Computed values

formula	symmetry	theory	remark	result
Cu2SnWO6	R-3	DFT (LDA)	doubtful	directional harmonic mean hole mass ⟨1/m_h*⟩⁻¹ 4.956 m₀
Mg2Zn3Se2Te3	R3m	DFT (PBEsol)	-	directional harmonic mean hole mass ⟨1/m_h*⟩⁻¹ 0.287 m₀
S₃Se₂SnZn₄	R3m, #160	DFT (PBE)	-	directional harmonic mean hole mass ⟨1/m_h*⟩⁻¹ 0.424 m₀
BaMgS₂	R3̄m, #166	DFT (PBEsol)	-	directional harmonic mean hole mass ⟨1/m_h*⟩⁻¹ 0.428 m₀; Hill-averaged shear modulus G_H 26.42 GPa; E_VRH 68.72 GPa; C11 82.90 GPa; C12 44.23 GPa